| Formula | Symmetry | System | Functional | Remark | ⁷³Ge isotropic HF parameter a [MHz] | Anisotropic ⁷³Ge hyperfine coupling constant b (A∥ = a + 2b) [MHz] |
|---|---|---|---|---|---|---|
| alpha-quartz GeO2 | P3121 | Mg on Ge's site, charge +2, spin 2, about C1 symmetry, nucleus: Ge with 4 O at 1.74 to 1.80 Å, 1.8 Å from the atom with the most spin | PBEsol on HSE06 geometries | a lower, rearranged state exists; the ground state is unsure; another electronic state than HSE06's; the isotropic part lacks core polarization | 7.15 | -0.04 |
| Ge | - | H_i-Sn_Ge pair, at the measured lattice, charge 0, spin 1/2, about C3v symmetry, nucleus: Ge with 1 H at 1.64 Å, 3 Ge at 2.45 Å and 1 Sn at 2.84 Å, 2.84 Å from the atom with the most spin | PBEsol on HSE06 geometries | this charge is never the stable one; not a gapped ground state in this method; sensitive to the k-mesh; rough, as it's sensitive to the k-mesh; the isotropic part lacks core polarization | 1.59 | 0.22 |